Computed values

When ordered Mg0.5Zn0.5La(110) in Fm-3m (8.0 Å thick layer) is calculated with r²SCAN, the electron work function is 3.2 eV. We ran rVV10 on an ultrathin sheet of ordered Hf0.5Ti0.5Te2 in P2/m (number of layers: 1) and found that its formation energy from the elements is -0.6 eV/atom. We ran r²SCAN on an Ag-on-Cu substitution (AgCu) in YCuSnS3 in Ama2 (1 in every 6 substituted) and found that its a-axis length is 10.31 Å, its lattice constant b is 12.88 Å, its c lattice constant is 4.032 Å, its average distance from the impurity site to the 4 nearest atoms is 2.542 Å and its ΔV/V (per-atom volumes) is 1.102 %. When a neutral Zn-on-Bi antisite defect (ZnBi) (site 1 of 2) in Sr8ZnBi5 in I-4 (28-atom simulation cell) is calculated with r²SCAN, the average DOS within approximately ±0.4 eV of the Fermi level is 0.583 states/eV per atom. When Mn6FeCo3Ge6 in P312 is calculated with GGA-PBEsol, the formation energy from the elements is -0.1 eV/atom. When a Te-on-I substitution (TeI) (site 1 of 2) in KScTl2I6 in R3 (1 in every 18 substituted) is calculated with GGA-PBEsol, the total spin magnetic moment of the cell is 1 μ_B and the maximum site-projected spin moment is 0.335 μ_B. We ran r²SCAN on an ultrathin sheet of Sb2S3 and found that its ionization potential (IP) is 5.7 eV. When a Eu-on-Sr substitution (EuSr) (next to 12 Al, 1 Ca and 3 Sr) in ordered Sr0.75Ca0.25Al2 in Cm (1 in every 9 substituted) is calculated with GGA-PBEsol, the average DOS within approximately ±0.4 eV of the Fermi level is 0.641 states/eV per atom, the electron spin polarization in an energy window around E_F is 22.01 %, the total spin magnetic moment of the cell is 7.076 μ_B and the maximum site-projected spin moment is 6.820 μ_B. We ran HISS on EuAuAs in P63/mmc and found that its average DOS within approximately ±0.2 eV of the Fermi level is 0.026 states/eV per atom, its electron spin polarization in an energy window around E_F is 52.48 % and its maximum site-projected spin moment is 6.975 μ_B. When Ru2CoNi2Al3(11-20) in R3m (8.2 Å thick layer) is calculated with GGA-PBEsol, the net magnetization is 0.3 μB/atom. We ran GGA-PBEsol on CoSb2O6(10-11) in P-31m (9.4 Å thick layer) (remark: not the ground state) and found that its maximum site-projected spin moment is 2.625 μ_B. When neutral Li in an interstitial position (Li_{i}) in TeBr4 in P-1 (30-atom simulation cell) is calculated with HSE06+D3(BJ), the computed E_LUMO − E_HOMO is 1.227 eV, the total spin magnetic moment of the cell is 1 μ_B and the maximum site-projected spin moment is 0.532 μ_B.